DFT results

compound	functional	atomic volume [Å3/atom]
rock-salt GdTe	DFT-PBE	31